First-principles data

the aqueous cleavage of the Si-H bond of Si(SiH3)2(OH)-H (a cluster model of silicon) by HF2⁻, 3 further explicit waters, etchant at 1 mol/L, associative path by B3LYP-D4/C-PCM (remark: this method missed its lab check) => ΔG at 25 °C from the lower to the upper of the two points defining the ωB97M-V barrier 63.2 kJ/mol
reaction of H3O⁺(aq) with the SiO2 model cluster Si(OH)2F-OSiH3 that hydrolyzes the Si–O bond, 4 further explicit waters, etchant at 1 mol/L, associative path by B3LYP-D4/C-PCM (remark: this method missed its lab check; probably too high, as the hydronium must stay beside the bond) => ΔG at 25 °C from the lower to the upper of the two points defining the ωB97M-V barrier 73.6 kJ/mol
Si–Ge oxidation by HO2⁻(aq) in SiGe modeled as the Si(GeH3)2(OH)-GeH3 cluster, 3 further explicit waters, etchant at 1 mol/L, multistep oxidation by B3LYP-D4/C-PCM (remark: this method missed its lab check; ωB97M-V's barriers for Ge and SiGe are far above those from measured etch rates) => ΔG at 25 °C from the lower to the upper of the two points defining the ωB97M-V barrier 50.4 kJ/mol
Si-Si bond breaking by a pair of HF molecules in water for silicon modeled as a Si(SiH3)2(OH)-SiH3 cluster, 3 further explicit waters, etchant at 1 mol/L, its parts already together, associative path by B3LYP-D4/C-PCM (remark: this method missed its lab check) => ΔG at 25 °C from the lower to the upper of the two points defining the ωB97M-V barrier 122.5 kJ/mol
reaction of the HF2⁻ anion with SiF3–OSiH3 (model compound for SiO2) that cleaves the Si–O linkage in water, 3 further explicit waters, etchant at 1 mol/L, associative path by B3LYP-D4/C-PCM (remark: this method missed its lab check; rough, as its top isn't a saddle) => ΔG at 25 °C from the lower to the upper of the two points defining the ωB97M-V barrier 25.0 kJ/mol
reaction of H3O⁺(aq) with the HfO2 model cluster Hf(OH)3-OHf(OH)3 that hydrolyzes the Hf–O bond, 3 further explicit waters, etchant at 1 mol/L, hydrolysis by B3LYP-D4/C-PCM (remark: this method missed its lab check; the metal has fewer neighbors than in many solids, so may react far more easily than its film; the metal may hold too few waters; ωB97M-V's barriers on metals are below measured ones; forms with a further bridge, which can be much lower, were left out) => ΔG at 25 °C from the lower to the upper of the two points defining the ωB97M-V barrier 55.7 kJ/mol
aqueous cleavage of the Hf-O bond of Hf(OH)3-OZr(OH)3 (a cluster model of doped or mixed HfO2) by OH⁻, 3 further explicit waters, etchant at 1 mol/L, hydrolysis by B3LYP-D4/C-PCM (remark: this method missed its lab check; the metal has fewer neighbors than in many solids, so may react far more easily than its film; the metal may hold too few waters; ωB97M-V's barriers on metals are below measured ones; forms with a further bridge, which can be much lower, were left out) => ΔG at 25 °C from the lower to the upper of the two points defining the ωB97M-V barrier 44.5 kJ/mol
the aqueous cleavage of the Al-O bond of Al(OH)2(H2O)-OAl(OH)2(H2O) (a cluster model of Al2O3) by OH⁻, 3 further explicit waters, etchant at 1 mol/L, hydrolysis by B3LYP-D4/C-PCM (remark: this method missed its lab check; the metal has fewer neighbors than in many solids, so may react far more easily than its film; the metal may hold too few waters; ωB97M-V's barriers on metals are below measured ones; forms with a further bridge, which can be much lower, were left out) => ΔG at 25 °C from the lower to the upper of the two points defining the ωB97M-V barrier 34.3 kJ/mol
hydrolytic cleavage of Si–H by liquid water in the Si(GeH3)3–H cluster representing SiGe, 3 further explicit waters, in pure water, associative path by B3LYP-D4/C-PCM (remark: this method missed its lab check) => ΔG at 25 °C from the lower to the upper of the two points defining the ωB97M-V barrier 152.5 kJ/mol
the aqueous cleavage of the Si-O bond of SiH(OH)2-OSiH3 (a cluster model of hydrogen silsesquioxane) by water (helped by H3PO4), 3 further explicit waters, etchant at 1 mol/L, associative path by B3LYP-D4/C-PCM (remark: this method missed its lab check) => ΔG at 25 °C from the lower to the upper of the two points defining the ωB97M-V barrier 83.8 kJ/mol
breaking of the Ge-O bond in a cluster model of GeO2, GeCl(OH)2-OGeH3, on reaction with H3PO4 in the aqueous phase, 3 further explicit waters, etchant at 1 mol/L, associative path by B3LYP-D4/C-PCM (remark: this method missed its lab check; rough, as its top isn't a saddle) => ΔG at 25 °C from the lower to the upper of the two points defining the ωB97M-V barrier 16.6 kJ/mol
the aqueous cleavage of the Si-O bond of Si(OH)F2-OSiH3 (a cluster model of SiO2) by H2SO4, 3 further explicit waters, etchant at 1 mol/L, its parts already together, associative path by B3LYP-D4/C-PCM (remark: this method missed its lab check) => ΔG at 25 °C from the lower to the upper of the two points defining the ωB97M-V barrier 62.7 kJ/mol
aqueous cleavage of the Si-O bond of Si(OCH3)2(CH=CH2)-OCH3 by OH⁻, 3 further explicit waters, etchant at 1 mol/L, associative path by B3LYP-D4/C-PCM (remark: this method missed its lab check) => ΔG at 25 °C from the lower to the upper of the two points defining the ωB97M-V barrier 74.1 kJ/mol
Ge–Si scission in SiGe by F⁻(aq) with NH4⁺(aq) (cluster model: GeH2(SiH3)-SiH3), 3 further explicit waters, etchant at 1 mol/L, its parts already together, direct path with no adduct by B3LYP-D4/C-PCM (remark: this method missed its lab check; ωB97M-V's barriers for Ge and SiGe are far above those from measured etch rates) => ΔG at 25 °C from the lower to the upper of the two points defining the ωB97M-V barrier 177.1 kJ/mol
hydrolytic cleavage of Si–H by liquid water in the SiH2(GeH3)–H cluster representing SiGe, 3 further explicit waters, in pure water, direct path with no adduct by B3LYP-D4/C-PCM (remark: this method missed its lab check) => ΔG at 25 °C from the lower to the upper of the two points defining the ωB97M-V barrier 143.8 kJ/mol
aqueous cleavage of the Si-N bond of Si(NH2)2F-NHSiH3 (a cluster model of silicon nitride) by HO2⁻ (keeping its O-O bond), 3 further explicit waters, etchant at 1 mol/L, associative path by B3LYP-D4/C-PCM (remark: this method missed its lab check; probably overstates the barrier, as another protonated group would leave first; ωB97M-V's Si-N barriers are far below those from measured etch rates) => ΔG at 25 °C from the lower to the upper of the two points defining the ωB97M-V barrier 40.0 kJ/mol